DFT results

formula & space group & functional & formation energy from the elements [eV per atom] \\
\hline
barium strontium tin telluride (BaSrSnTe$_{3}$) & C2 & r²SCAN & -1.4 \\